monoclinic W2Nb5Ta5 in No. 12
functional: DFT-r2SCAN
nearest neighbours (Nb–W): 2.78 Å
nearest neighbours (Ta–Nb): 2.79 Å
nearest neighbours (Ta–W): 2.79 Å

BaCuCmO2(BO3) in P4bm
functional: DFT-r2SCAN
nearest neighbours (B–O): 1.38 Å
nearest neighbours (Cu–O): 1.93 Å
nearest neighbours (Cm–O): 2.46 Å
nearest neighbours (Ba–O): 2.79 Å

K3SnSe3 in P21/c
functional: r2SCAN+rVV10
nearest neighbours (Sn–Se): 2.53 Å
nearest neighbours (K–Se): 3.24 Å

orthorhombic HfBeSr2S5 in No. 36
functional: DFT-r2SCAN
nearest neighbours (Be–S): 2.03 Å
nearest neighbours (Hf–S): 2.49 Å
nearest neighbours (Sr–S): 2.90 Å

monoclinic PtPd5Ba12 in No. 12
functional: r2SCAN+rVV10
nearest neighbours (Ba–Pt): 3.11 Å
nearest neighbours (Ba–Pd): 3.15 Å

cubic GaCuCoNb in No. 216
functional: DFT-r2SCAN
nearest neighbours (Co–Ga): 2.59 Å
nearest neighbours (Nb–Cu): 2.59 Å

monoclinic CsLiSeO3·2H2O in No. 8
functional: DFT-r2SCAN
nearest neighbours (H–O): 0.99 Å
nearest neighbours (Se–O): 1.70 Å
nearest neighbours (Li–O): 1.92 Å
nearest neighbours (Cs–O): 3.11 Å

tetragonal SnInAu2Ba in No. 119
functional: DFT-r2SCAN
nearest neighbours (Au–Au): 2.82 Å
nearest neighbours (Au–In): 2.83 Å
nearest neighbours (Au–Sn): 2.83 Å
nearest neighbours (Ba–Au): 3.60 Å